First-principles data

In₄Al₂NP₅ [No. 6]
functional: LDA
remark: doubtful: the k-points may have missed a band edge, or a crossing of bands
computed gap between filled and empty levels: 0.049 eV

Ti₈ZnSb₂ [No. 12]
functional: HSE06
density of states within about 0.4 eV of the Fermi level: 0.718 states/eV per atom

InGa₄As₃Sb₂ (11-20) surface [No. 160], slab thickness = 6.3 Å
functional: PET-OMAD-S (machine-learned potential)
surface energy: 0.54 J/m2

La₂Ni₂Sn [No. 10]
functional: MACE-MPA-0 (machine-learned potential)
volume: 23.0 Å³/atom